DFT results

Calculations on YAgHfSe<sub>4</sub> (space group P4<sub>1</sub>22) with HSE06 yield a calculated smallest valence-to-conduction band separation at the same k-point of 1.56 eV, a calculated electronic band gap E<sub>g</sub> with SOC included of 1.42 eV, a theoretical density of 6.10 g/cm³ and an energy above the convex hull of competing phases of -4 meV atom⁻¹. With r2SCAN, we obtain for langbeinite sulfate of potash magnesia a net magnetization of 0.00 μB per atom. With r2SCAN, we obtain for Zr<sub>3</sub>Sn (space group Cmcm) a theoretical density of 7.03 g/cm³, an energy above the convex hull of competing phases of 42 meV atom⁻¹, an energy of cohesion of 5.46 eV atom⁻¹ and a density of states at the Fermi level of 0.64 per eV per atom. With r²SCAN+rVV10, we obtain for radium carbonate (space group Pmmn) a cell volume per atom of 14.0 Å³/atom.